{"formula": "La2Au3Cu", "sg": "Pmm2", "case": "neutral La-on-Au antisite (next to 3 Au), periodic cell with 24 atoms", "xc": "HSE06", "density of states within about 0.4 eV of the Fermi level [states/eV per atom]": 0.598}